crystal & system & functional & remark & result \\
\hline
gas-phase fragmentation of the TeH(SiH3)⁻ anion to H⁻ and neutral Te(SiH3) & - & ωB97M-V//ωB97X-D3(BJ) & not checked against measurements & dissociation energy at 0 K 1.98 eV \\
the gas-phase dissociative ionization e⁻ + NbF5(AsH3) → NbF4(AsH3)⁺ + F + 2 e⁻ & - & B2GP-PLYP-D3(BJ)//ωB97X-D3(BJ) & not checked against measurements & thermochemical threshold energy at 0 K 12.64 eV \\
amorphous Si40O70 cell representing SiOₓ at x = 1.75 & reaction Si-O + HF → Si-F + H-O of one molecule with one Si-O bond, attack on the Si of an SiO4 unit at one 1.63 Å bond chosen for a low saddle point, leaving O shared by 2 Si with a bridging angle of 119° & PBE0-D3(BJ) on r2SCAN+rVV10 geometries & the glass is a bond-switching model & calculated gap of the cell at Γ (before the molecule comes) 6.75 eV; calculated gap of the cell at Γ (with the molecule beside it, before it reacts) 6.82 eV \\
tetragonal HfO2:Ce (P42/nmc, Ce at 6.25% of cations) & lattice-matched to the polar phase's (111) plane under -1% biaxial strain, own minimum-energy orientation, cation disorder from a single Hf30Ce2O64 SQS & DFT (LDA) & the same calculation in r2SCAN+rVV10 missed its lab check; the tetragonal cell is distorted, and is tetragonal only on average & mean static permittivity (at fixed strain) 19.8; static permittivity normal to the film (at fixed strain, with its fourfold axis at about 55° to the film's normal) 14.4; lowest principal static permittivity (at fixed strain) 14.0; middle principal static permittivity (at fixed strain) 15.0; highest principal static permittivity (at fixed strain) 30.3 \\